## amorphous InGaZnO4 (cooled at 270 K/ps), O atom (bonded to 3 In and 1 Zn at 1.97 to 2.32 Å), defect-free, quenched sample 4
HSE06 on r2SCAN geometries results
remark: such values missed their lab check; a learned potential made the glass
¹⁷O C_Q: 2.33 MHz